Computed values

Calculations on TaNbB2 [P4/mmm] with RPA@r2SCAN yield a ΔE_mix vs. Fm-3m TaB and Fm-3m NbB of -17.94 meV/atom.